At the DFT-r2SCAN level, an O atom (bonded to 3 Zn; to 1 In and 3 Zn without the defect; 3.65 Å from the defect) at an O vacancy (charge 0; the missing O was bonded to 1 In, 1 Ga and 2 Zn; nearest metals Ga at 1.8 Å, In at 2.3 Å, Zn at 2.5 Å, Zn at 2.5 Å and Zn at 3.2 Å) in a-InGaZnO4 (remark: such values missed their lab check; a learned potential made the glass) shows a ¹⁷O quadrupolar coupling constant C_Q of 4.10 MHz and an asymmetry parameter of the nuclear quadrupole interaction of 0.44.